Calculated properties

Formula & Case & Theory & Remark & Local s spin magnetization inside the PAW sphere [electrons] & p-projected spin density integrated over the atomic PAW sphere [electrons] & d-projected spin population within the atomic PAW sphere [electrons] \\
\hline
non-crystalline InGaZnO$_4$ formed by cooling at 270 kelvin per picosecond & Zn atom (neighbours O at 1.92, 1.92, 1.95 and 2.11 Å; H at 1.70 Å; nearest metal Ga at 2.74 Å; 1.7 Å from the defect) at interstitial H (charge 0; as H on metal; nearest metals Zn at 1.7 Å, Ga at 2.4 Å, Zn at 2.5 Å, Ga at 2.8 Å and In at 3.0 Å) & LAK on r2SCAN geometries & a learned potential made the glass; the structure isn't a minimum in HSE06; this form is never the stable one in HSE06 & -0.012 & -0.004 & 0.094 \\